Compound & Space group & Theory & Density of states within about 0.4 eV of the Fermi energy [states/eV per atom] \\
\hline
Pd$_8$Ge$_3$Si$_5$ & Cm, No. 8 & PBEsol & 0.268 \\